DFT results

When a Ga atom (bonded to 4 O; 3.53 Å from the defect) at interstitial H (charge -1; as a hydroxyl; nearest metals Ga at 2.3 Å, Zn at 2.5 Å, Zn at 2.8 Å, Zn at 2.9 Å and Zn at 3.0 Å) in amorphous GaZnO_x (Ga/Zn = 1/1) is calculated with LAK on r²SCAN geometries (remark: such values missed their lab check; a learned potential made the glass; metals trap two of the electrons, and in HSE06 such forms are almost never as stable as charge +1; includes a lasting rearrangement of the glass), the quadrupole coupling C_Q of ⁷¹Ga is -7.9 MHz.

We ran HISS on Si_Zn with added H near the a-HfO2/a-InGaZn4O7 interface (2.3 Å into the amorphous InGaZn4O7 from interface 1) (remark: one site in one model; not checked against measurements) and found that its passivation reaction energy (negative if exothermic) exchanging atoms with H2 molecules (Fermi level at mid-gap of amorphous InGaZn4O7) is -1.44 eV.